| compound | space group | case | method | remark | principal component of A(⁶⁷Zn) with the smallest absolute value [MHz] | intermediate-magnitude principal value of the ⁶⁷Zn hyperfine tensor [MHz] | ⁶⁷Zn principal hyperfine coupling constant (largest in magnitude) [MHz] |
|---|---|---|---|---|---|---|---|
| B4 ZnO | - | complex formed by substitutional silicon on the zinc site and a vacant zinc site, charge +2, spin 1, about Cs symmetry, nucleus: Zn with 4 O at 1.94 to 2.00 Å, 2.0 Å from the atom with the most spin, mean of 2 alike, the lower in isotropic coupling's size of 2 such | HSE06 | the isotropic part lacks core polarization | -8.39 | -9.12 | -11.5 |
| indium gallium zinc oxide InGaZnO4 | #10 | substitutional chromium on the gallium site, Ga and Zn ordered in rows, charge +2, spin 1/2, about Cs symmetry, nucleus: Zn with 4 O at 1.95 to 2.02 Å, 3.31 Å from the atom with the most spin, mean of 2 alike | HSE06 | the isotropic part lacks core polarization | 2.64 | 2.82 | 3.46 |